First-principles data

At the r²SCAN level, AlBaLaO4 (P212121, orthorhombic) shows a net spin moment of 0.00 Bohr magnetons per atom.
At the r²SCAN level, Ca3Ga4O9 (Cmm2, orthorhombic) shows a density ρ of 4.24 g/cc, an energy relative to competing phases of -5 meV per atom and an atomization energy per atom of 5.27 eV/atom.
At the r²SCAN level, Fe4Si (I4/m) (no spin) shows a formation energy from the elements of 0.36 eV/atom.
According to r²SCAN, ordered Hf1.5Ti0.5InC (P3m1, trigonal) has a calculated bandgap of 0.00 eV.
At the r²SCAN level, barium digermanide (Pnma, orthorhombic) shows a density ρ of 5.10 g/cc, an energy relative to competing phases of -60 meV per atom and an atomization energy per atom of 3.90 eV/atom. Measurements on it find a density of 5.14 g/cm³ (orthorhombic BaSi2 type).
At the r2SCAN+rVV10 level, Al2AsBi (I-42d, tetragonal) shows a density ρ of 5.23 g/cc, an energy relative to competing phases of 44 meV per atom and an atomization energy per atom of 3.53 eV/atom.
According to HSE06, Ca3SnTe4 (P4/mmm, tetragonal) (temperature: 300) has a lattice part of the thermal conductivity parallel to c at 300 K (Boltzmann transport theory, HSE06 hybrid DFT) of 1.24 W/m·K.
According to r2SCAN+rVV10, the (311) surface of CdIn2S4 (Fd-3m) (remark: may be polar) has a γ_surf of 0.83 J m⁻².
According to r²SCAN, ordered Ga1.5Al0.5O3 (P-1, triclinic) has a r2SCAN phonon thermal conductivity in the a direction at 300 K from Boltzmann transport theory of 17.35 W/m·K, a phonon thermal conductivity along b at 300 K from r²SCAN Boltzmann transport calculations of 13.86 W/m·K, a lattice thermal conductivity along [001] at 300 K obtained by solving the BTE with r2SCAN force constants of 16.81 W/m·K, a κ-weighted median phonon MFP (r2SCAN, BTE, 300 K) of 100.6 nm, an average LTC at 300 K excluding isotope scattering, from r2SCAN Boltzmann transport calculations of 15.87 W/m·K and a four-phonon contribution to the total scattering rate of heat-carrying phonons at 300 K (BTE, r2SCAN) of 3.0 %.
At the r²SCAN level, corundum-type Mg4O9Ta2 shows a lattice thermal conductivity along the most conductive direction at 300 K (BTE, r2SCAN) of 8.50 W/m·K.
At the r²SCAN level, Mo2O6Ta (P42/mnm, tetragonal) shows a formation energy from the elements of -2.39 eV/atom.
At the r2SCAN+rVV10 level, the Cu2HgS4Si (120) surface (Pmn21, orthorhombic) shows a γ_surf of 0.41 J m⁻².